DFT results

ωB97M-V/SMD//B3LYP-D4 predicts that the second intermediate in the aqueous cleavage of the Ge-Ge bond of Ge(OH)-Ge at a corner of a ten-atom cage cut from germanium and capped with H, as on a (111) face (a cluster model of germanium) by HF (3 further explicit waters, etchant at 1 mol/L, associative path; at this point: with the bond broken and a new group on the center) has a Ge-Ge Wiberg bond order (bond to the leaving group) of 0.08, an intrinsic atomic orbital charge on the central Ge of 0.85 e, an intrinsic atomic orbital charge on the leaving Ge of -0.30 e and a Ge-F Wiberg bond order (new bond) of 0.51.